When [La(SO₄)(OH)(H₂O)₆] in aqueous solution (distorted dodecahedral, singlet, ligand bound by 1 sulfuryl O; ligand, in any protonation state: sulfate) is calculated with ωB97M-V/SMD//B3LYP-D4 with no outer waters, the La–O (ligand sulfuryl) Wiberg bond order is 0.34, the WBO(La–OH) is 0.52, the smallest La–O(water) Wiberg bond index (WBI) is 0.19 and the highest Wiberg bond index (WBI) between La and a coordinated water molecule is 0.26.